Calculated properties

Within r2SCAN on HSE06 geometries, Ga on Al's site next to S on N's site in wurtzite AlN [P63mc] (charge 0, spin 1/2, about Cs symmetry) is found to have a summed spin population Σρ(Al) of 0.27 electrons, a summed spin population Σρ(Ga) of 0.29 electrons, a summed spin population Σρ(N) of 0.45 electrons and a summed spin population Σρ(S) of 0.00 electrons. a-In-W-Zn-O (In:W:Zn = 3:1:2) containing an H_i defect (155-atom supercell, sample 4, EF at the CBM, referenced to ½H2) was studied in r²SCAN (remark: a learned potential made the glass; not checked against measurements), where its formation energy E^f[X^q] of the lowest-energy site, q = +1 equals -1.17 eV and its formation energy at the energetically preferred site for net charge -1, taking only the hydride form for the -1 state equals 0.25 eV. Within HSE06 on r2SCAN geometries, 4H-SiC (P63mc) with Mg on 1.56% of the Si sites (7.6×10²⁰ cm⁻³) (periodic array of neutral dopants, site beside 4 C (quasi-cubic), at the undoped r2SCAN lattice, site symmetry 3m, no spin-orbit coupling) (remark: not checked against measurements; another form is close in energy, and other methods may prefer it; other states lie between the host-like edges) is found to have a calculated doped-minus-undoped band gap difference using the host-like band edges of 0.064 eV and a calculated lowest unoccupied minus highest occupied band energy in the doped supercell over the k-point set of 0.002 eV. the reaction Ru(hfac)2(CO)2* → Ru(hfac)(CO)2* + hfac* on Ru(0001) precovered with 3.8 NH per nm² (1.59 nm² cell, hfac: hexafluoroacetylacetonate) was studied in rev-vdW-DF2 (remark: this method missed its lab check on clean surfaces' barriers; the clean surface was searched harder than the layer; DFT didn't follow the whole path; the clean surface's value is doubtful; it binds differently on the clean surface), where its TS energy shift, covered minus clean surface, gas-referenced equals 0.09 eV. ZnS (zinc sulfide) [P6_3mc, No. 186] (WZ, [2-1-10] tension, other σij = 0) was studied in r²SCAN, where its ε_trans (⊥ load, ⊥ [0001]) at ε_axial = +30% equals -14.4 % and its ε_trans (⊥ load, ⊥ [0001]) at ε_axial = +32.5% equals -16.3 %. a Si vacancy near the interface of SiO2 on relaxed Si0.5Ge0.5(001) (1.8 Å into the Si0.5Ge0.5 from interface 2, at a site bonded to 1 Ge + 1 O + 2 Si, Fermi level at the VBM of Si0.5Ge0.5, against Si) was studied in HISS (remark: one site in one model; not converged with the cell's size; not checked against measurements), where its ΔEf, charge state 0 equals 3.20 eV and its ΔEf, charge state -1 equals 3.61 eV. A Si atom (bonded to 3 Si at 2.32 to 2.36 Å and 1 Ge at 2.40 Å; 3.9 Å from the defect's centre; 6.3 Å into the Si0.75Ge0.25 from the interface) at a Ge vacancy (charge 0; 6.3 Å into the Si0.75Ge0.25 from the interface) in a stack of SiO2/Si0.75Ge0.25(001) stack with the Si0.75Ge0.25 coherently strained to silicon was studied in r2SCAN ΔSCF on HSE06 geometries (remark: atoms' shifts narrowly missed their lab check; one small model of the interface; the alloy is an ordered stand-in; the frozen core made Si's shifts 12% too large in test molecules), where its ΔBE(Si 2p) vs. the interior average of defect-free Si0.75Ge0.25 equals -0.27 eV. Within optB88-vdW//rev-vdW-DF2, Ni(CO)3(ads) on NiSi2(111) with Si termination and a precoverage of 15.6 Si/nm² (1.15 nm² of surface per periodic cell) (remark: the same calculation in rev-vdW-DF2 missed its lab check on clean surfaces) is found to have a ΔEf [Ni(s), CH4(g), H2O(g), H2(g) reference] of 4.92 eV. Within r2SCAN+rVV10, the rutile polymorph of TiO2 ((101)-oriented film, in-plane lattice parameters fixed to those of SnO2, space group P1) (remark: not checked against measurements) is found to have an average Ti bond length of 1.950 Å, a minimum first-shell bond length R_min of Ti of 1.847 Å, an effective coordination number of Ti of 5.3, a Δr_max(Ti) from the ideal site of 0.19 Å and a Δr_max(O) from the ideal site of 0.05 Å. Within r2SCAN+rVV10, the reaction Si-O + HCl → Si-Cl + H-O of one molecule with one Si-O bond in Hf2Si2O5N2 (amorphous) (single representative site, Si-O length 1.67 Å, attacked Si coordination 2 O + 2 N, leaving O coordination 2 Si, Si-O-Si angle 129 deg, intact molecule beside the bond) (remark: a learned potential made the glass; other bonds change too) is found to have a Si···O separation of the attacked centre and the leaving atom of 1.73 Å, a distance between the attacked Si and the Cl of the molecule of 3.02 Å, a separation between the incoming molecule's Cl and the transferred H of 1.30 Å and a distance of the transferred hydrogen atom from the leaving oxygen atom of 1.87 Å. Within LDA on r2SCAN+rVV10 geometries, a free-standing (100) nanosheet of β-Ga2O3 (C2/m) containing 6 layers of cations (indexed on a 12.2 × 3.0 × 5.8 Å cell, 2×1 cell, bare, doped with 1 Si for Ga and 1 N for O per 35 Å² cell, dopants in the outermost cation layer) (remark: not checked against measurements) is found to have a solution energy (taking up α-cristobalite and NH3 and giving off β-Ga2O3 and H2O) of 2.155 eV per Si and a ΔE_vac(doped) − ΔE_vac(undoped) with ΔE_vac taken as dopant-side face minus far face of 0.54 eV. Within PBEsol ΔSCF on r2SCAN+rVV10 geometries, an In atom (in CH3In; bonded to C, and to 3 O of the surface) of the adsorbed product of the step O-H* + O-InMe2* → (O)2InMe* + CH4 (earlier: InMe3 binds at O-H and loses Me as CH4) on hydroxylated wurtzite ZnO(0001), with 5.6 bridging OH per nm² (coverage 0.92 per nm²) (remark: its lab check passed, but had no case like this; the slab has an unscreened polarization field; the slab's own field lowers the top's lines by roughly 0.2 eV against the substrate's; its calibration, in a metal, may not carry over; the product may have lower forms) is found to have an In 3d5/2 BE (vs. E_vac of the adsorbate-free surface, one-point calibration to experiment) of 447.64 eV. Within HSE06 on r2SCAN geometries, an O atom (bonded to 1 In, 1 Ga and 2 Zn; 1.74 Å from the defect) at an O vacancy (charge 0; the missing O was bonded to 1 Ga and 3 Zn; nearest metals Zn at 1.7 Å, Zn at 1.7 Å, Zn at 1.9 Å, Ga at 2.1 Å and Ga at 3.3 Å) in a-InGaZnO (In:Ga:Zn = 1:3:6) (remark: such values missed their lab check; a learned potential made the glass) is found to have a ¹⁷O NMR quadrupolar coupling parameter C_Q of 3.33 MHz. Within r²SCAN, one oxygen atom introduced into the amorphous Cu50Ta50 structure (one supercell, lowest-energy site, Ta at 2.08, 2.16, 2.20, 2.20 and 2.21 Å) (remark: a most stable site has a host atom moved to another place, and a lower one may have been missed; a learned potential made the glass) is found to have a vibrational frequency ν_min of O (lowest of 3 modes, fixed host) of 377 cm^-1, a ν2 of O (fixed host, ν1 ≤ ν2 ≤ ν3) of 403 cm^-1 and a wavenumber of the highest of three localised oxygen modes in a rigid host of 486 cm^-1. Within RPBE//rev-vdW-DF2, Al(CH3CH(CH2)CH3)2F* on Al-terminated NiAl(100) (remark: the same calculation in rev-vdW-DF2 missed its lab check; some starts fell apart, so it may be short-lived) is found to have an adsorbate binding energy (negative = attractive) of -0.95 eV and a ΔEf [Al(s), CH4(g), HF(g), H2(g) reference] of 4.09 eV. Co replacing Sn (Co_Sn) in tetragonal rutile tin dioxide (charge -1, spin 2, about D2h symmetry, nucleus: Sn with 6 O at 2.05 to 2.09 Å, 3.68 Å from the atom with the most spin, mean of 4 alike) was studied in HSE (remark: the isotropic part lacks core polarization), where its Fermi contact term of the ¹¹⁹Sn hyperfine interaction equals -3.01 MHz and its anisotropic part (A∥ − a)/2 of the ¹¹⁹Sn hyperfine interaction equals -1.52 MHz. heavily germanium-doped BAs (F-43m, 1.1×10²¹ dopant atoms/cm³ on 3.12% of the arsenic sites) (periodic charge-neutral doping, pristine r2SCAN lattice constants) was studied in r²SCAN (remark: not checked against measurements), where its mean Δa/a0 (free cell) equals -0.001 %, its linear lattice dilation per unit dopant density equals -0.01 Å3 and its calculated lattice-strain component of ΔEg upon doping equals 0.000 eV. SiBr3CH3 adsorbed at the Si-terminated ZrSi2(021) surface, indexed with c < a < b was studied in detailed balance with unit sticking on r2SCAN+rVV10//rev-vdW-DF2 (remark: the same calculation in rev-vdW-DF2 missed its lab check on binding energies), where its log10 of the desorption rate constant in s⁻¹ at 200 °C equals 12.0, its log10 of the desorption rate constant in s⁻¹ at 300 °C equals 12.8 and its log10 of the desorption rate constant in s⁻¹ at 400 °C equals 13.3. Within LAK on r2SCAN geometries, an O atom (bonded to 1 In, 1 Ga and 2 Zn; to 1 In, 1 Ga and 1 Zn without the defect; 2.58 Å from the defect) at interstitial H (charge -1; as a hydroxyl; nearest metals Zn at 2.4 Å, Ga at 2.5 Å, Ga at 2.5 Å, Ga at 2.6 Å and Zn at 3.3 Å) in a-InGaZnO (In:Ga:Zn = 2:1:3) (remark: such values missed their lab check; a learned potential made the glass; metals trap two of the electrons, and in HSE06 such forms are almost never as stable as charge +1; includes a lasting rearrangement of the glass) is found to have a ¹⁷O NMR quadrupolar coupling parameter C_Q of 4.49 MHz. Within r²SCAN, vacancy-mediated migration of Hf in Ta2N (ditantalum nitride) [P-31m, No. 162] (substituting for Ta, as a complex with a vacant Ta site) is found to have a hafnium Bader net charge in the minimum-energy state of 1.43 e, a magnetic moment of Hf in the lowest-energy state of 0 μ_B, a relaxation volume in the lowest-energy state of -1.7 Å3 and a shortest Hf-N distance in the lowest-energy state of 2.19 Å. Within PBEsol on HSE06 geometries, W replacing Ti (W_Ti) in tetragonal strontium titanate [I4/mcm, No. 140] (charge +1, spin 1/2, about C1 symmetry, nucleus: Ti with 6 O at 1.89 to 2.00 Å, 3.92 Å from the atom with the most spin) (remark: some of the distortion may be the host's own) is found to have a ∫(ρ↑ − ρ↓) dV over the atom's Voronoi cell of 0.082 electrons. Within r2SCAN+rVV10, an O vacancy near the interface of HfO2/SiO2 on Si(110) (0.4 Å into the amorphous SiO2 from interface 3, the second interface of SiO2 with HfO2, total charge 0, reaction: Si-Si + H2 → Si-H + H-Si) (remark: one path at one site in one model; the reactants have a lower arrangement; not checked against measurements) is found to have an initial-state energy on the reaction path, measured from the bare neutral site and isolated H2 of 0.18 eV. An O atom (bonded to 3 Ga at 1.95 to 2.00 Å) in amorphous In-Ga oxide (In:Ga = 1:5) (defect-free, quenched sample 4) was studied in r²SCAN (remark: such values missed their lab check; a learned potential made the glass), where its ¹⁷O NMR quadrupolar coupling parameter C_Q equals 3.96 MHz and its quadrupole asymmetry parameter η equals 0.43. Within PBE0-D3(BJ)//ωB97X-D3(BJ), the reactant complex of the gas-phase oxidative addition Cu(acac) + HCl → CuH(acac)Cl (singlet; acac: acetylacetonate) (remark: not checked against measurements) is found to have an enthalpy relative to the separated reactants at 298 K of -55.2 kJ mol⁻¹.